Crystal  Symmetry  Case  Functional  Remark  Result
FeRu2In  R-3m  -  GGA-PBEsol  -  volume 14.4 A^3/atom
hexagonal CuAl$_{6}$Ge$_{2}$  P-62m  -  DFT-LDA  -  E$_{form}$ -0.02 eV per atom
rhombohedral NaKSe  R-3m  -  r2SCAN meta-GGA  doubtful  hole effective mass (harmonic mean over directions) 2.253 m_0
VPd5  Cmmm  -  r2SCAN meta-GGA  -  E$_{form}$ -0.23 eV per atom
orthorhombic SbAsOS$_{2}$  Cmc2$_{1}$  -  HSE06+D3(BJ)  -  effective mass of electrons 0.41 m_0
rhombohedral CdScAsSe  R3m  lattice parameters set to CdYAsSe values  TPSS  -  calculated band-gap energy 1.45 eV
orthorhombic WAg$_{2}$Ni  Pmmm  -  SOGGA  -  E$_{form}$ 0.56 eV per atom
monoclinic GeSi$_{3}$C$_{3}$Sn  Cm  +1% biaxial strain parallel to (010)  HSE12s  -  calculated band-gap energy 0.60 eV
orthorhombic NbWPt$_{2}$  Pmmm  -  SevenNet-0 (machine-learned potential)  -  bulk modulus K 254 GPa
Hf2AlC  R-3m  on the lattice of Hf2GaC  r2SCAN meta-GGA  without LO-TO splitting  highest Γ-point phonon frequency 600 1/cm
tetragonal SrNi$_{2}$In$_{2}$  I4/mmm  -  GGA-PBEsol  -  volume 20.3 A^3/atom
hexagonal TaNiAs  P-62m  -  r2SCAN meta-GGA  -  calculated band-gap energy 0.00 eV
tetragonal Al$_{4}$PAs$_{2}$Sb  I-42m  -  GGA-PBEsol  -  frequency of the lowest Γ-point optical mode (negative values denote imaginary frequencies) 84.64 1/cm
rhombohedral Sb$_{4}$SSe$_{3}$Te$_{2}$  R3m  -  r2SCAN+D3(BJ)  -  frequency of the lowest Γ-point optical mode (negative values denote imaginary frequencies) 11.79 1/cm
trigonal ZrW$_{3}$Se$_{7}$Te  P3m1  -  rVV10  -  density of states N(E) averaged over approximately E$_{F}$ ± 0.4 eV 0.211 states/eV per atom; VRH shear modulus G 24.68 GPa; E$_{VRH}$ 62.93 GPa; elastic stiffness coefficient c$_{11}$ 136.9 GPa; elastic stiffness coefficient c$_{12}$ 46.57 GPa; elastic stiffness coefficient c$_{13}$ 12.73 GPa
Zn3SSeTe  Cm, No. 8  -  GGA-PBEsol  -  bulk modulus K 63 GPa
Ca3In2Al  Cmmm  -  PET-MAD-S 1.6 (machine-learned potential)  without LO-TO splitting  highest Γ-point phonon frequency 214 1/cm
trigonal MgLaCuP$_{2}$  P3m1  -  GGA-PBEsol  doubtful  average high-frequency dielectric constant 14.42; orientationally averaged refractive index in the long-wavelength limit 3.798
tetragonal PbTiO3  P4mm  -2% uniaxial strain along [100]  HSE06 hybrid DFT  -  calculated band-gap energy 3.08 eV
rhombohedral Cd$_{3}$Mg$_{2}$SSe$_{4}$  R3m  -  SevenNet-l3i5 (machine-learned potential)  -  VRH shear modulus G 16.45 GPa; E$_{VRH}$ 44.11 GPa; elastic stiffness coefficient c$_{11}$ 73.03 GPa; elastic stiffness coefficient c$_{12}$ 35.37 GPa; elastic stiffness coefficient c$_{13}$ 30.78 GPa; elastic stiffness coefficient c$_{33}$ 75.63 GPa
orthorhombic Lu$_{2}$S$_{2}$BrI  Pmm2  -  MACE-MPA-0+D3(BJ) (machine-learned potential)  -  volume 29.5 A^3/atom
tetragonal ZrTi$_{2}$Ag  P4/mmm  -  EAM (force field)  -  frequency of the lowest Γ-point optical mode (negative values denote imaginary frequencies) 103.1 1/cm
rhombohedral Sn$_{2}$GePb$_{2}$  R-3m  -  GGA-PBEsol  -  bulk modulus K 39 GPa
cubic MnFeNiGa  F-43m  -  GGA-PBEsol  -  elastic Debye temperature θ$_{D}$ 469.1 K
orthorhombic TiNi$_{5}$  Cmmm  under uniaxial strain of -1% in the [001] direction  GGA-PBEsol  -  frequency of the lowest Γ-point optical mode (negative values denote imaginary frequencies) 181.8 1/cm
PdAg5  Cmmm  +2.4% biaxial strain in the (100) plane, other dimensions held  EAM (force field)  without LO-TO splitting  highest Γ-point phonon frequency 161 1/cm
ZnMg3SeTe2S  Pm  -  r2SCAN+D4  -  average high-frequency dielectric constant 5.120; orientationally averaged refractive index in the long-wavelength limit 2.263
monoclinic Cd$_{3}$PbSn$_{2}$S$_{6}$  Pm  -  HSE06 hybrid DFT  -  volume 23.5 A^3/atom
Cu2ScAlSe4  No. 121  (001)-plane biaxial strain: +1.5%, cell clamped out of plane  PET-MAD-S 1.6 (machine-learned potential)  -  strain energy 4.535 meV atom⁻¹; average in-plane stress (tensile positive) 2.056 GPa
rhombohedral CaAgTeCl  R-3m  -  DFT-LDA  -  E$_{form}$ -1.39 eV per atom
trigonal Ga$_{4}$In$_{2}$PSb$_{5}$  P3m1  -  SG4  -  bulk modulus K 50 GPa
monoclinic IrClBr$_{3}$  Cc  -  r2SCAN+D3(BJ)  -  magnetic moment 0.20 Bohr magnetons per atom